DFT results

| Formula | Space group | System | Functional | Result |
|---|---|---|---|---|
| Sr2TiSnO6 | P4/mmm | on the lattice of Sr2PbSnO6 | DFT-PBEsol | mean distance to the nearest neighbour 2.203 Å; mean distance from the Ti site to its 6 nearest neighbours 2.043 Å |
| Nb4CN3 | P3m1 | -2.25% biaxial strain in the (0001) plane, other dimensions held | DFT-PBE | mean distance to the nearest neighbour 1.983 Å; shortest distance from Nb to its first shell of neighbours 1.957 Å; longest distance from Nb to its first shell of neighbours 2.096 Å |
| CsLaIrO$_4$ | I4mm, tetragonal | with the lattice vectors of RbLaIrO$_4$ | DFT-PBE | mean distance to the nearest neighbour 2.152 Å; mean distance from the Cs site to its 9 nearest neighbours 2.850 Å |
| Mg2Zn2SeTe3 | Pmm2 | +3.6% shear strain between [001] and [010] | DFT-PBE | mean distance to the nearest neighbour 2.627 Å; shortest distance from Se to its first shell of neighbours 2.576 Å; longest distance from Se to its first shell of neighbours 2.607 Å |
| pentlandite Co$_9$S$_8$ | - | +2% biaxial strain in (001), no Poisson relaxation | DFT (r2SCAN) | mean distance to the nearest neighbour 2.151 Å; shortest distance from S to its first shell of neighbours 2.111 Å; longest distance from S to its first shell of neighbours 2.398 Å |
| Tl2Ga2SbBi3 | Pm | -3.6% biaxial strain in the (001) plane, other dimensions held | DFT-PBEsol | mean distance to the nearest neighbour 2.916 Å; shortest distance from Ga to its first shell of neighbours 2.773 Å; longest distance from Ga to its first shell of neighbours 2.996 Å |
| NbVO$_5$ | Pmn2$_1$, orthorhombic | -3% uniaxial deformation along [010], cell otherwise fixed | DFT (r2SCAN) | mean distance to the nearest neighbour 1.769 Å; shortest distance from Nb to its first shell of neighbours 1.787 Å; longest distance from Nb to its first shell of neighbours 1.939 Å |
| ReSTe | P$\bar{3}$m1, trigonal | with the lattice vectors of WSTe | PBE+D3(BJ) | mean distance to the nearest neighbour 2.504 Å; mean distance from the Re site to its 6 nearest neighbours 2.572 Å |
| Pb$_6$OTe$_5$ | C2/m, monoclinic | +2.4% biaxial strain in (001), no Poisson relaxation | DFT-PBE | mean distance to the nearest neighbour 2.924 Å; shortest distance from O to its first shell of neighbours 2.231 Å; longest distance from O to its first shell of neighbours 2.231 Å |
| InGaAl2O6 | R3 | -3% biaxial strain in the (10-10) plane, other dimensions held | DFT-PBE | mean distance to the nearest neighbour 1.899 Å; shortest distance from O to its first shell of neighbours 1.852 Å; longest distance from O to its first shell of neighbours 2.296 Å |
| AgGaOS | Pmm2 | -3.6% biaxial strain in the (010) plane, other dimensions held | DFT-PBEsol | mean distance to the nearest neighbour 2.051 Å; shortest distance from S to its first shell of neighbours 2.232 Å; longest distance from S to its first shell of neighbours 2.442 Å |
| CoTi | Pm$\bar{3}$m, cubic | with the lattice vectors of CoFe | DFT-PBE | mean distance to the nearest neighbour 2.461 Å; mean distance from the Ti site to its 8 nearest neighbours 2.461 Å |
| ordered Ta$_{2.5}$Nb$_{0.5}$VC$_4$ | P2/m, monoclinic | +1.5% uniaxial deformation along [100], cell otherwise fixed | DFT (r2SCAN) | mean distance to the nearest neighbour 2.188 Å; shortest distance from Nb to its first shell of neighbours 2.208 Å; longest distance from Nb to its first shell of neighbours 2.233 Å |
| CdSb$_2$SnS$_6$ | - | freestanding sheet | DFT-PBEsol | mean distance to the nearest neighbour 2.447 Å; height between the outermost atoms 3.676 Å; lattice constant a 6.599 Å; mean distance from the Sb site to its 4 nearest neighbours 2.451 Å |
| SnSi$_3$CGe$_3$ | Cm, monoclinic | +1.5% biaxial strain in (100), no Poisson relaxation | DFT-PBEsol | mean distance to the nearest neighbour 2.204 Å; shortest distance from Sn to its first shell of neighbours 2.323 Å; longest distance from Sn to its first shell of neighbours 2.323 Å |
| Hf$_2$N$_2$O | Cm, monoclinic | shear strain of +2.25% between the [010] and [100] directions | DFT-PBEsol | mean distance to the nearest neighbour 2.095 Å; shortest distance from Hf to its first shell of neighbours 2.031 Å; longest distance from Hf to its first shell of neighbours 2.664 Å |
| CoPdGe2 | P21 | on the lattice of RuPdGe2 | DFT-PBE | mean distance to the nearest neighbour 2.400 Å; mean distance from the Co site to its 13 nearest neighbours 2.824 Å |
| Fe$_3$PtNi$_2$ | C2/m, monoclinic | +3% biaxial strain in (001), no Poisson relaxation | DFT-PBE | mean distance to the nearest neighbour 2.553 Å; shortest distance from Fe to its first shell of neighbours 2.530 Å; longest distance from Fe to its first shell of neighbours 2.688 Å |
| Ca2SnO4 | Pbam | +3.6% shear strain between [100] and [010] | DFT-PBEsol | mean distance to the nearest neighbour 2.152 Å; shortest distance from Ca to its first shell of neighbours 2.310 Å; longest distance from Ca to its first shell of neighbours 2.794 Å |
| TaSe$_2$ | - | freestanding sheet | DFT-PBE | mean distance to the nearest neighbour 2.611 Å; height between the outermost atoms 3.305 Å; lattice constant a 3.502 Å; mean distance from the Ta site to its 6 nearest neighbours 2.611 Å |
| ZrSiCSn | R3m, rhombohedral | with the lattice vectors of PbSiCSn | rev-vdW-DF2 | mean distance to the nearest neighbour 2.458 Å; mean distance from the Zr site to its 7 nearest neighbours 2.813 Å |
| W2Mo2SSe7 | Pm | +4.5% biaxial strain in the (001) plane, other dimensions held | r2SCAN+D3(BJ) | mean distance to the nearest neighbour 2.531 Å; shortest distance from S to its first shell of neighbours 2.441 Å; longest distance from S to its first shell of neighbours 2.454 Å |
| AlN | Fm$\bar{3}$m, cubic | +2% uniaxial deformation along [111], cell otherwise fixed | DFT-PBEsol | mean distance to the nearest neighbour 2.041 Å; shortest distance from N to its first shell of neighbours 2.041 Å; longest distance from N to its first shell of neighbours 2.041 Å |
| ordered GaTe$_{0.25}$Se$_{0.625}$S$_{0.125}$ | P3m1, trigonal | -1.5% uniaxial deformation along [11$\bar{2}$0], cell otherwise fixed | PBE+D3(BJ) | mean distance to the nearest neighbour 2.474 Å; shortest distance from Ga to its first shell of neighbours 2.408 Å; longest distance from Ga to its first shell of neighbours 2.612 Å |